DFT results

Formula	System	Functional	Remark	(+2/+1) charge transition level above the VBM of amorphous Al$_{2}$O$_{3}$ [eV]	CTL (+2/+1) depth below the a-Al$_{2}$O$_{3}$ CBM [eV]	(+2/+1) charge transition level above the VBM of amorphous SiO$_{2}$ [eV]	CTL (+2/+1) depth below the a-SiO$_{2}$ CBM [eV]	(+1/0) charge transition level above the VBM of amorphous Al$_{2}$O$_{3}$ [eV]	CTL (+1/0) depth below the a-Al$_{2}$O$_{3}$ CBM [eV]
V_O defect in the interface region of a-Al$_{2}$O$_{3}$ on a-SiO$_{2}$	layer: amorphous SiO$_{2}$, distance from interface 1: 3.1 Å, bonded atoms: 2 Si	HSE06	one site in one model; a metastable level; includes a wider rearrangement of the stack; this method missed its lab check	2.68	2.76	3.20	4.28	1.21	4.23